Calculated properties

Within r2SCAN + SOC, Fe2NiRh9 [P4/mmm] is found to have an orbital moments (spins along c, Fe) of 0.057 μB and an orbital moments (spins along a, Fe) of 0.062 μB.
MnPt2O6 [P-31m] was studied in r2SCAN + SOC, where its orbital moments (spins along [1 0 −0.06], Mn) equals 0.042 μB.
Sc2FeRh9 [P4/mmm] was studied in r2SCAN + SOC, where its orbital moments (spins along c, Fe) equals 0.054 μB and its orbital moments (spins along a, Fe) equals 0.050 μB.
YFe2Ga [Pmma] was studied in r2SCAN + SOC, where its orbital moments (spins along c, Y) equals -0.004 μB, its orbital moments (spins along c, Ga) equals 0.000 μB, its orbital moments (spins along a, Y) equals -0.005 μB and its orbital moments (spins along a, Ga) equals -0.003 μB.
Mo3Mn3Si2 [R32] was studied in r2SCAN + SOC, where its orbital moments (spins along [1 0.50 0.41], Mo) equals 0.005 μB, its orbital moments (spins along [1 0.50 0.41], Mn) equals 0.018 μB, its orbital moments (spins along [−0.85 −0.42 1], Mo) equals 0.001 μB and its orbital moments (spins along [−0.85 −0.42 1], Mn) equals 0.017 μB.
TaFeIrAl [F-43m] was studied in r2SCAN + SOC, where its orbital moments (spins along c, Fe) equals 0.042 μB, its orbital moments (spins along c, Ir) equals 0.025 μB, its orbital moments (spins along a, Fe) equals 0.033 μB and its orbital moments (spins along a, Ir) equals 0.010 μB.
Within r2SCAN + SOC, TiFeCo2Ir2Al2 [P-4m2] is found to have an orbital moments (spins along c, Ti) of -0.011 μB, an orbital moments (spins along c, Fe) of 0.083 μB, an orbital moments (spins along c, Co) of 0.024 μB, an orbital moments (spins along c, Ir) of 0.018 μB, an orbital moments (spins along a, Ti) of -0.017 μB and an orbital moments (spins along a, Fe) of 0.087 μB.
LaFe4Si4 [I4/m] was studied in r2SCAN + SOC, where its orbital moments (spins along c, Fe) equals 0.058 μB and its orbital moments (spins along a, Fe) equals 0.055 μB.
Within r2SCAN + SOC, La6MnTe2 [P-62m] is found to have an orbital moments (spins along c, Mn) of -0.009 μB and an orbital moments (spins along a, Mn) of -0.017 μB.
La2FeCo2 [Immm] was studied in r2SCAN + SOC, where its orbital moments (spins along [0 −0.53 1], La) equals -0.010 μB, its orbital moments (spins along [0 −0.53 1], Fe) equals 0.052 μB, its orbital moments (spins along [0 −0.53 1], Co) equals 0.066 μB, its orbital moments (spins along a, La) equals -0.011 μB and its orbital moments (spins along a, Fe) equals 0.056 μB.
TaVMn2Fe2Ge2 [P-4m2] was studied in r2SCAN + SOC, where its orbital moments (spins along [110], Mn) equals 0.031 μB and its orbital moments (spins along [110], Fe) equals 0.086 μB.
CrRh5Zn2 [I4/mmm] was studied in r2SCAN + SOC, where its orbital moments (spins along c, Cr) equals 0.014 μB and its orbital moments (spins along a, Cr) equals 0.016 μB.
Hf2VNi9 [P4/mmm] was studied in r2SCAN + SOC, where its orbital moments (spins along a, V) equals -0.001 μB.
Within r2SCAN + SOC, Fe5Pt6Ge [Immm] is found to have an orbital moments (spins along a, Ge) of -0.008 μB and an orbital moments (spins along b, Ge) of -0.006 μB.
VPd6Sn [P4/mmm] was studied in r2SCAN + SOC, where its orbital moments (spins along c, V) equals -0.005 μB and its orbital moments (spins along a, V) equals 0.011 μB.
Cr4MnGa [C2/m] was studied in r2SCAN + SOC, where its orbital moments (spins along [0.18 0 1], Mn) equals 0.009 μB and its orbital moments (spins along [1 0 0.54], Mn) equals 0.008 μB.
FeIr2 [Cmcm] was studied in r2SCAN + SOC, where its orbital moments (spins along [0 −0.22 1], Fe) equals 0.095 μB and its orbital moments (spins along [0 0.45 1], Fe) equals 0.100 μB.
Within r2SCAN + SOC, FePtP [P4/nmm] is found to have an orbital moments (spins along c, Fe) of -0.011 μB and an orbital moments (spins along a, Fe) of 0.041 μB.
Within r2SCAN + SOC, TaCo4Al3 [I4/mmm] is found to have an orbital moments (spins along c, Ta) of 0.016 μB, an orbital moments (spins along c, Co) of 0.020 μB and an orbital moments (spins along a, Ta) of 0.012 μB.
Within r2SCAN + SOC, TaCoRu2 [P4/mmm] is found to have an orbital moments (spins along c, Ru) of 0.004 μB and an orbital moments (spins along a, Ru) of 0.017 μB.
CrPt6Zn [P4/mmm] was studied in r2SCAN + SOC, where its orbital moments (spins along a, Cr) equals 0.124 μB.
Within r2SCAN + SOC, ScCr2Te4 [C2/m] is found to have an orbital moments (spins along [1 0 0.11], Sc) of 0.005 μB, an orbital moments (spins along [1 0 0.11], Cr) of 0.022 μB, an orbital moments (spins along b, Sc) of 0.003 μB and an orbital moments (spins along b, Cr) of 0.021 μB.
Rh2CoSn [I4/mmm] was studied in r2SCAN + SOC, where its orbital moments (spins along c, Rh) equals 0.014 μB and its orbital moments (spins along a, Rh) equals 0.021 μB.
C16H20Cl2FeMnN6O2 [P-1] was studied in r2SCAN + SOC, where its orbital moments (spins along [−0.79 1 0.07], Mn) equals 0.003 μB and its orbital moments (spins along [−0.20 −0.28 1], Mn) equals 0.004 μB.
Within r2SCAN + SOC, FePd4Ag2 [R-3m] is found to have an orbital moments (spins along c, Fe) of 0.076 μB and an orbital moments (spins along a, Fe) of 0.046 μB.
Hf6CrSi2 [P-62m] was studied in r2SCAN + SOC, where its orbital moments (spins along b, Cr) equals -0.101 μB.
Co4Ir [I4/m] was studied in r2SCAN + SOC, where its orbital moments (spins along c, Ir) equals 0.142 μB and its orbital moments (spins along a, Ir) equals 0.136 μB.
TiFePt6 [P4/mmm] was studied in r2SCAN + SOC, where its orbital moments (spins along a, Fe) equals 0.053 μB and its orbital moments (spins along c, Fe) equals 0.052 μB.
Within r2SCAN + SOC, CoPdPt2 [R3m] is found to have an orbital moments (spins along c, Co) of 0.078 μB, an orbital moments (spins along c, Pd) of 0.036 μB, an orbital moments (spins along a, Co) of 0.025 μB and an orbital moments (spins along a, Pd) of 0.011 μB.
Sc4Co2IrCu [R-3m] was studied in r2SCAN + SOC, where its orbital moments (spins along [0.50 1 0.19], Co) equals 0.055 μB.
Within r2SCAN + SOC, Fe2NiPd [I4/mmm] is found to have an orbital moments (spins along c, Fe) of 0.058 μB, an orbital moments (spins along c, Pd) of 0.028 μB, an orbital moments (spins along a, Fe) of 0.052 μB and an orbital moments (spins along a, Pd) of 0.029 μB.
Within r2SCAN + SOC, K3FeAs2O6 [P-3m1] is found to have an orbital moments (spins along a, Fe) of 0.020 μB and an orbital moments (spins along [0.50 1 −0.69], Fe) of 0.020 μB.